Q: What does r2SCAN+rVV10 give for polar orthorhombic (Pca21) HfO2 with Sc on 6.25% of the cation sites and compensating vacancies on 1.56% of the O sites ((001) film at 0% biaxial strain, one quasi-random Hf30Sc2O63 cell, lowest unconstrained path found for polarization reversal in 32 formula units)?
A: The transition-state cell volume normalised by the number of cation sites is 33.21 Å3 and the theoretical E_gap (at the transition state) is 4.12 eV.

Q: What does r2SCAN+rVV10 give for Pbcn-HfO2 containing 6.25 at.% Gd (cation basis) and 3.12 at.% F (anion basis) (stress-free, one quasi-random Hf30Gd2O62F2 cell)?
A: The volume per cation site is 36.70 Å3.

Task: estimate the r2SCAN+rVV10 result for wurtzite AlN with Mg on 8.33% of the cation sites and Hf on 8.33% of the cation sites ((0001) film at 0% biaxial strain, one quasi-random Al40Mg4Hf4N48 cell, uniform polarization reversal through the layered hexagonal structure).
Answer: transition-state cell volume normalised by the number of cation sites 19.47 Å3, (c/a)_TS 1.410 and theoretical E_gap (at the transition state) 2.33 eV

Task: estimate the r2SCAN+rVV10 result for polar orthorhombic (Pca21) Hf0.75Zr0.25O2 with Ca on 3.12% of the cation sites and compensating vacancies on 1.56% of the O sites (stress-free, one quasi-random Hf23Zr8CaO63 cell, uniform polarization reversal with the polar and spacer layers swapping roles) (remark: another path to the same state is lower).
Answer: transition-state cell volume normalised by the number of cation sites 35.68 Å3 and theoretical E_gap (at the transition state) 4.06 eV